{"compound": "Ga1 V1 Zn2", "space_group": "No. 123", "system": "neutral vanadium-on-Zn antisite defect, 32-atom cell, from the pure elements", "method": "DFT-r2SCAN", "formation energy [eV]": 0.43}
{"compound": "Ga6 Pt1 Sr1", "space_group": "No. 123", "system": "neutral H interstitial (H_{i}), 32-atom cell, from the pure elements", "method": "DFT-HSE06", "remark": "doubtful: it includes the strain energy of another functional's geometry", "formation energy [eV]": 0.56}
{"compound": "Ba1 Bi1 Br1 Ca1", "space_group": "No. 166", "system": "neutral vacant Bi site (Va_{Bi}), 32-atom cell, from the pure elements", "method": "DFT-HSE06", "remark": "doubtful: it includes the strain energy of another functional's geometry", "formation energy [eV]": 3.92}
{"compound": "Ge7 Se7 Sn1 Te1", "space_group": "No. 25", "system": "neutral vacant Ge site (Va_{Ge}) (site 1 of 5), 32-atom cell, from the pure elements", "method": "DFT-r2SCAN", "remark": "doubtful: the cells may differ in a second way, such as a distortion that only some of them made, so their differences needn't come from the stated change", "formation energy [eV]": 0.05}
{"compound": "Mo1 Se1 Te3 W1", "space_group": "No. 25", "system": "neutral vacant Te site (Va_{Te}) (site 3 of 3), 24-atom cell, from the pure elements", "method": "r2SCAN+rVV10", "formation energy [eV]": 2.76}
{"compound": "ordered In0.6Ga0.4Te", "space_group": "No. 12", "system": "neutral Te-on-In antisite defect (Te_{In}) (site 2 of 2), 30-atom cell, from the pure elements", "method": "PET-OMat-S (machine-learned potential)", "formation energy [eV]": 0.66}
{"compound": "Cs1 F1 H2 Na2", "space_group": "No. 71", "system": "neutral vacant Na site (Va_{Na}), 30-atom cell, from the pure elements", "method": "DFT-r2SCAN", "formation energy [eV]": 3.14}
{"compound": "Au6 In2 Sn1", "space_group": "No. 12", "system": "neutral vacant In site (Va_{In}), 27-atom cell, from the pure elements", "method": "DFT-r2SCAN", "remark": "doubtful: it includes the strain energy of another functional's geometry", "formation energy [eV]": 0.66}